Simulation summary

At the r²SCAN level, YRu2CP (space group Cmcm) shows a V/N of 14.6 Å³/atom.